Calculated properties

Crystal  Symmetry  Case  Functional  Remark  Result
two-dimensional MoS2 monolayer  -  one impact of a neutral 25 eV Ar atom, perpendicular impact 0.1 Å from the topmost atom (S), trajectory 0.10 Å from S at the top and 1.73 Å from Mo at −1.6 Å relative to the top, substrate T = 0 K  r2SCAN+rVV10 on r2SCAN geometries  not checked against measurements; one trajectory, not a mean  lasting energy change (of the relaxed slab and whatever left it, at rest, over the untouched slab and the free projectile) 6.04 eV
hydroxyl-covered (0001) face of alpha-Al2O3 bearing 15.3 bridged OH groups per square nanometre  -  O atom (in a molecule with no bond to the surface; bonded to C; accepting 2 H bonds from O) of intact adsorbed tBuCOOH, 0.73 nm⁻² coverage  HSE06 ΔSCF on r2SCAN+rVV10 geometries  -  core-level O 1s binding energy (from the vacuum level of the adsorbate-free surface, calibrated to one measured line) 536.36 eV; core-level O 1s binding-energy shift (relative to the substrate's own line) 2.20 eV
otherwise H-covered Si(110)  -  band of the bend of H bonded to two Si (one mode per cell) at the reacting site after the step SiH2Cl* → SiH* + HCl(g) (at two bonded surface atoms (Ge-SiH2Cl and Ge-H)), 1.3 nm² cell  r2SCAN+rVV10  not checked against measurements; the product may have lower forms  infrared intensity (per cell, field normal to the surface) 2.3 km/mol
the gas-phase dissociative ionization e⁻ + MoF2Cl4 → MoF2Cl3 + Cl⁺ + 2 e⁻  -  -  CCSD(T)//ωB97X-D3(BJ)  not checked against measurements; some of this molecule's thresholds have a large triples correction  thermochemical threshold energy at 0 K 14.36 eV
zinc-blende AlAs  F-43m  Cr on Al's site, net spin 3 μB at charge 0 and 4 μB at charge -1  HISS + one-dimensional multiphonon theory with HSE06 coupling  from an extrapolated curve; other routes probably dominate; such values missed their lab check badly, and real capture can be far faster  direct multiphonon capture cross-section at 300 K (hole capture at charge -1) 4.2e-22 cm²
heavily oxygen-doped GaAlAs2 (P-4m2) with 6.25% arsenic-site substitution (1.4×10²¹ cm⁻³)  -  ordered alloy, periodic array of neutral dopants, at the undoped r2SCAN lattice, site symmetry mm2, no spin-orbit coupling  HSE06 on r2SCAN geometries  not checked against measurements; another form is close in energy, and other methods may prefer it  energy of the conduction valley at Γ relative to the band edge (undoped host) 0.049 eV; energy of the conduction valley at 0.94 of the way from Γ to M relative to the band edge (undoped host) 0.254 eV
tetragonal perovskite BaTiO3  -  C_{O} defect, 2c Wyckoff site, 2 Ti neighbors, mean distance 1.99 Å  r2SCAN meta-GGA  the perfect host is probably unstable at 0 K  Bader charge of the C atom (defect charge +6) 2.26 e
MoBr4 adsorbed on the Mo(110) surface precovered with 10.7 × 10^14 NH/cm²  -  periodic surface cell of 1.12 square nanometres  rev-vdW-DF2  an adsorbed state may be short-lived  shortest bond from adsorbate Mo to surface Mo 2.64 Å; shortest bond from adsorbate Br to surface Mo 2.65 Å; longest Mo-Br bond length within the adsorbate 2.83 Å
GaAs(110) with one OH on each top Ga and one H on each top As  -  etch step *Ga + *AsH + HF(g) + NH3(g) → *Ga-F + *AsH-H + NH3(g) (HF splitting its H-F bond over Ga and AsH, with NH3 as the proton's relay), in-plane supercell area: 1.35 nm2  transition-state theory on r2SCAN+rVV10  not checked against measurements; the products lie above the transition state; the surface is metastable, as it has a lower form  log10 of the rate constant of crossing the barrier in s⁻¹ (from an intermediate, 25 °C) -17.5; log10 of the rate constant of crossing the barrier in s⁻¹ (from an intermediate, 250 °C) -3.5; log10 of the rate constant of crossing the barrier in s⁻¹ (from an intermediate, 600 °C) 4.0
HfN  Fm-3m, No. 225  vacancy-assisted beryllium migration, substitutional on the N site, paired with V_N  r2SCAN meta-GGA  not checked against measurements; activation energies built on it missed their lab check  migration barrier (in all three dimensions) 4.05 eV; top of the highest hop in which the guest moves (above the lowest guest-vacancy pair) 4.05 eV
Ga2O3 in the amorphous phase  -  O atom (of a hydroxyl; neighbours Ga at 1.88 Å (which has 4 O), Ga at 1.96 Å (5 O); H at 0.982 Å; 0.98 Å from the defect) at interstitial H (charge +1; as a hydroxyl; nearest metals Ga at 2.5 Å, Ga at 2.5 Å, Ga at 2.7 Å, Ga at 2.9 Å and Ga at 3.1 Å)  HSE06 ΔSCF on r2SCAN geometries  a learned potential made the glass; without the cell's charged background, about 0.2 eV higher per unit of positive charge  core-level O 1s binding-energy shift (relative to its element's mean in the defect-free film) 1.61 eV
the reaction SiH(CH3)3* → SiH(CH3)2* + CH3* on Ir(111) precovered with 7.8 Cl per nm²  -  1.03 nm² cell  RPBE//rev-vdW-DF2  the saddle has no imaginary mode on a rigid slab; the layer rearranges into a higher form than its reference, and a lower one may exist; the search may have missed a lower arrangement of the layer; the saddle is mainly another motion than the bond's breaking  energy of the transition state relative to the gas-phase reactant 4.06 eV; energy of the transition state less that on the clean surface, both relative to the gas 2.35 eV